Calculations on a vanadium dopant on a Si site in beta-Si3N4 [P63/m] (charge -2, spin 3/2, about Cs symmetry, nucleus: N with 2 Si at 1.66 Å and 1 V at 2.00 Å, 2.0 Å from the atom with the most spin) with r²SCAN on HSE06 geometries yield an e²Qq/h (¹⁴N) of 1.31 MHz and a Voronoi atomic spin population ρ of 0.056 electrons.

Calculations on a Sn dopant on an Al site (Sn_Al) in wurtzite AlN (charge 0, spin 1/2, about Cs symmetry, nucleus: N with 3 Al at 1.85 to 1.88 Å and 1 Sn at 2.16 Å, 2.16 Å from the atom with the most spin, mean of 3 alike) with r²SCAN on HSE06 geometries (remark: this charge is never the stable one) yield an e²Qq/h (¹⁴N) of 1.07 MHz and a Voronoi atomic spin population ρ of 0.155 electrons.

Calculations on the N–Sc complex (N_O–Sc_Hf) in monoclinic HfO2 [P21/c] (charge -1, spin 1/2, on the O site with 4 Hf at a mean 2.20 Å, about C1 symmetry, nucleus: N with 3 Hf at 2.13 to 2.19 Å and 1 Sc at 2.53 Å, part of the defect and with the most spin) with r²SCAN on HSE06 geometries (remark: this charge is never the stable one) yield an e²Qq/h (¹⁴N) of 6.05 MHz and a Voronoi atomic spin population ρ of 0.779 electrons.

Calculations on N on O's site next to Y on Ti's site in anatase TiO2 [I41/amd] (charge +1, spin 1/2, about Cs symmetry, nucleus: N with 1 O at 1.34 Å, 2 Ti at 1.98 to 2.13 Å and 1 Y at 2.42 Å, part of the defect and with the most spin) with r²SCAN on HSE06 geometries (remark: the sign means little, as η is near 1) yield an e²Qq/h (¹⁴N) of -4.64 MHz.

Calculations on the Al–Ca complex (Al_Ga–Ca_Ga) in hexagonal GaN (charge +1, spin 1, about C1 symmetry, nucleus: N with 3 Ga at 1.96 to 1.98 Å and 1 Ca at 2.27 Å, with the most spin) with r²SCAN on HSE06 geometries yield an e²Qq/h (¹⁴N) of 2.34 MHz and a Voronoi atomic spin population ρ of 0.584 electrons.

Calculations on the C–S complex (C_B–S_N) in c-BN (charge +1, spin 1/2, about C3v symmetry, nucleus: N with 4 B at 1.53 to 1.58 Å, 4.39 Å from the atom with the most spin, mean of 3 alike) with PBEsol on HSE06 geometries (remark: the sign means little, as η is near 1) yield an e²Qq/h (¹⁴N) of 0.39 MHz.

Calculations on N on O's site next to N on O's site in hexagonal La2O3 [P-3m1] (charge -1, spin 1/2, on the O site with 6 La at a mean 2.73 Å and the O site with 4 La at a mean 2.39 Å, about Cs symmetry, nucleus: N with 6 La at 2.73 to 2.79 Å, 1 O at 3.07 Å and 1 N at 3.12 Å, part of the defect and with the most spin) with r²SCAN on HSE06 geometries (remark: this charge is never the stable one) yield an e²Qq/h (¹⁴N) of 5.85 MHz and a Voronoi atomic spin population ρ of 0.836 electrons.

Calculations on the N–Na complex (N_O–Na_Zn) in B4 ZnO (charge +2, spin 1, about C1 symmetry, nucleus: N with 1 O at 1.25 Å, 2 Zn at 2.08 to 2.10 Å and 1 Na at 2.77 Å, part of the defect and with the most spin) with r²SCAN on HSE06 geometries yield an e²Qq/h (¹⁴N) of 2.12 MHz and a Voronoi atomic spin population ρ of 1.129 electrons.

With r²SCAN on HSE06 geometries, we obtain for the Al–N complex (Al_Si–N_O) in zircon (ZrSiO4) (charge +3, spin 1/2, about C1 symmetry, nucleus: N with 1 O at 1.16 Å, part of the defect and with the most spin) an e²Qq/h (¹⁴N) of 6.87 MHz and a Voronoi atomic spin population ρ of 0.693 electrons.